Computed values

* monoclinic Zn₃SeS₂ (#9): HSE06 theoretical smallest direct gap 3.05 eV
* KAuS2 (P4/mbm): HSE06 theoretical smallest direct gap 2.36 eV, theoretical band gap including spin-orbit coupling 2.00 eV
* NdP3O9 (C2221): HSE06 (remark: 4f levels left out) theoretical smallest direct gap 7.54 eV
* hexagonal AuScO₂ (#194): HSE06 theoretical smallest direct gap 3.01 eV
* monoclinic NaBaSbSe₃ (#14): HSE06 theoretical smallest direct gap 2.26 eV, volumetric mass density 4.65 g/cc, energy relative to competing phases -5 meV/atom
* orthorhombic Dy₂TeS₂ (#71): HSE06 (remark: 4f levels left out) theoretical smallest direct gap 2.97 eV
* monoclinic Mg₆Se₅S (#12): HSE06 theoretical smallest direct gap 2.89 eV
* B-type yttrium oxide: HSE06 theoretical smallest direct gap 5.82 eV [measured: Y2O3 (Ia-3): band gap = 5.6 eV (approximate value)]